We ran GGA-PBEsol on SnHfO4 (P-421m) and found that its directionally averaged hole effective mass (harmonic mean) is 1.694 m_0, its polycrystalline shear modulus in the Voigt-Reuss-Hill approximation is 95.04 GPa, its Hill Young's modulus EH is 247.5 GPa, its elastic stiffness coefficient c11 is 256.8 GPa and its elastic stiffness coefficient c12 is 180.1 GPa.
When RhPt (R-3m) is calculated with r²SCAN, the DOS within ~0.2 eV of EF is 1.621 states/eV per atom and the average electron speed at the Fermi level is 4.360 10⁵ m/s.